Computed values

[BEEF-vdW] ordered Sn₀.₁Ge₀.₃Si₀.₆ in Imm2, No. 44, +1.5% (100) biaxial strain: volume per atom = 23.3 Å³ per atom